Calculated properties

[LAK on r2SCAN geometries] indium zinc oxide (amorphous, 2 In per 1 Zn), Zn atom (bonded to 4 O; to 5 O without the defect; 3.48 Å from the defect) at an O vacancy holding two H (charge 0; as two H on metals; the missing O was bonded to 4 In; nearest metals In at 2.1 Å, In at 2.3 Å, In at 2.4 Å, In at 2.8 Å and Zn at 3.7 Å) (remark: such values missed their lab check; a learned potential made the glass): ⁶⁷Zn NMR quadrupolar coupling parameter C_Q = 30.6 MHz